DFT results

r²SCAN run on ScZr2Sn [Cmcm], (110) surface finished: γ_surf = 1.4 J/m²
r²SCAN run on Ir3Ge4 [C2/m, #12], (40-1) face finished: γ_surf = 1.4 J/m²
r²SCAN run on Pr2CuAg [P4/mmm, #123], (110) face finished: γ_surf = 0.9 J/m²
r²SCAN run on Ca6ThO8 [Fm-3m, #225], (100) face finished: γ_surf = 0.6 J/m²
r²SCAN run on La4Au3Ge [Pmm2, #25], (001) face finished: γ_surf = 0.7 J/m²
r²SCAN run on Ag3Al [Pmmn, #59], (121) face finished: γ_surf = 1.0 J/m²
r²SCAN run on Bi8In3Nb4MoO28 [P1, #1], (010) face finished: γ_surf = 0.8 J/m²
r²SCAN run on Au2CdSn [Pm, #6], (10-1) face finished: γ_surf = 0.6 J/m²